Simulation summary

## the reaction SiH2Cl2* → SiH2Cl* + Cl* on Ru/Si-terminated CsCl-type RuSi(110) precovered with 14.4 Si per nm², 0.97 nm² cell
RPBE//rev-vdW-DF2 results
remark: the surface itself rearranges
reverse barrier height, E_b,rev, from products at infinite separation on the surface: 1.66 eV

## elementary step N(CH₃)₂* → CH₃NCH₂* + H* on the Al termination of Al₃Ti(110) at 11.4 nm⁻² C precoverage, in-plane cell area 1.4 nm²
r2SCAN+rVV10//rev-vdW-DF2 results
remark: the same calculation in rev-vdW-DF2 missed its lab check on clean surfaces' barriers; the surface itself rearranges; the barrier may be too high, as the path starts above the reactants' lowest state; may include a further rebuilding of the surface
reverse barrier height, E_b,rev, from products at infinite separation on the surface: 0.98 eV

## surface step Si₂H₆* + Br* → SiH₃SiH₂* + HBr* on the Si-terminated NbSi₂(101̄2) surface carrying 6.5 preadsorbed Br per nm², in-plane cell area 1.53 nm²
optB88-vdW//rev-vdW-DF2 results
remark: the same calculation in rev-vdW-DF2 missed its lab check on clean surfaces' barriers; the surface itself rearranges; the layer rearranges into a higher form than its reference, and a lower one may exist; an adsorbed state may be short-lived; the barrier may be too high, as the path starts above the reactants' lowest state
reverse barrier height, E_b,rev, from products at infinite separation on the surface: 1.78 eV

## reaction SiH₂I₂* → SiH₂I* + I* on Si-terminated PtSi(011) (axes b < a < c) precovered with 5.1 F per nm², in-plane cell area 1.58 nm²
rev-vdW-DF2 results
remark: this method missed its lab check on clean surfaces' barriers; the barrier may be too high, as the path starts above the reactants' lowest state; the surface itself rearranges; the layer rearranges into a higher form than its reference, and a lower one may exist
reverse barrier height, E_b,rev, from products at infinite separation on the surface: 1.11 eV
apparent activation energy relative to the gas-phase reactant: 0.61 eV

## the reaction N2O* → NO* + N* on Mo(110) precovered with 1.7 PhEt per nm², 1.75 nm² cell, PhEt: ethylbenzene
rev-vdW-DF2 results
remark: this method missed its lab check on clean surfaces' barriers; the search may have missed a lower arrangement of the layer
reverse barrier height, E_b,rev, from products at infinite separation on the surface: 2.65 eV
apparent activation energy relative to the gas-phase reactant: -2.49 eV

## surface reaction CH₃OH_ads → CH₂OH_ads + H_ads on Ru(0001) with 11.8 × 10¹⁴ cm⁻² of preadsorbed F, in-plane cell area 1.02 nm²
rev-vdW-DF2 results
remark: this method missed its lab check on clean surfaces' barriers; the layer rearranges into a higher form than its reference, and a lower one may exist; the barrier may be too high, as the path starts above the reactants' lowest state
reverse barrier height, E_b,rev, from products at infinite separation on the surface: 0.17 eV

## the reaction SiHCl3* → SiHCl2* + Cl* on Si-terminated Mo3Si(110) precovered with 8.9 Cl per nm², 1.35 nm² cell
r2SCAN+rVV10//rev-vdW-DF2 results
remark: the same calculation in rev-vdW-DF2 missed its lab check on clean surfaces' barriers; the layer rearranges into a higher form than its reference, and a lower one may exist; the saddle has no imaginary mode on a rigid slab; the surface itself rearranges; DFT didn't follow the whole path; the saddle is mainly another motion than the bond's breaking
reverse barrier height, E_b,rev, from products at infinite separation on the surface: 1.38 eV

## the reaction SiH2I2* → SiHI2* + H* on Si-terminated CoSi2(111) precovered with 2.7 Me-amd per nm², 1.49 nm² cell, Me-amd: N,N'-dimethylacetamidinate
r2SCAN+rVV10//rev-vdW-DF2 results
remark: the same calculation in rev-vdW-DF2 missed its lab check on clean surfaces' barriers; the layer rearranges into a lower form than its reference; the layer rearranges into a higher form than its reference, and a lower one may exist; the layer has a lower arrangement that the search missed; the barrier may be too low, as DFT didn't follow the whole path
reverse barrier height, E_b,rev, from products at infinite separation on the surface: 1.25 eV

## C₂H₂* dissociation to CHC* and H* on the Al/Rh-terminated RhAl(110) surface at a preadsorbed Al coverage of 15.8 nm⁻², in-plane cell area 1.01 nm²
optB88-vdW//rev-vdW-DF2 results
remark: the same calculation in rev-vdW-DF2 missed its lab check on clean surfaces' barriers; the surface itself rearranges; an adsorbed state may be short-lived
reverse barrier height, E_b,rev, from products at infinite separation on the surface: 1.11 eV

## SiH₃CH₃* → CH₃* + SiH₃* on Cp-precovered (1.9 nm⁻²) Ni/Si-terminated NiSi(111), in-plane cell area 1.54 nm²
optB88-vdW//rev-vdW-DF2 results
remark: the same calculation in rev-vdW-DF2 missed its lab check on clean surfaces' barriers; only an estimate, as no saddle converged
reverse barrier height, E_b,rev, from products at infinite separation on the surface: 2.32 eV
apparent activation energy relative to the gas-phase reactant: 0.60 eV

## the reaction HI* → H* + I* on Si-terminated tetragonal MoSi2(112) precovered with 14.5 O per nm², 1.24 nm² cell
optB88-vdW//rev-vdW-DF2 results
remark: the same calculation in rev-vdW-DF2 missed its lab check on clean surfaces' barriers; the surface itself rearranges; the layer rearranges into a lower form than its reference; the layer has a lower arrangement that the search missed; may include a further rebuilding of the surface
reverse barrier height, E_b,rev, from products at infinite separation on the surface: 2.55 eV

## Si₃H₈(ads) → SiH₃SiHSiH₃(ads) + H(ads) on iPr-dad-precovered (0.6 nm⁻²) Co/Si-terminated CoSi(100), 1.56 nm² cell, iPr-dad: 1,4-diisopropyl-1,4-diazabutadiene
r2SCAN+rVV10//rev-vdW-DF2 results
remark: the same calculation in rev-vdW-DF2 missed its lab check on clean surfaces' barriers; the slab's lower magnetic state isn't used
reverse barrier height, E_b,rev, from products at infinite separation on the surface: 1.00 eV
apparent activation energy relative to the gas-phase reactant: -3.71 eV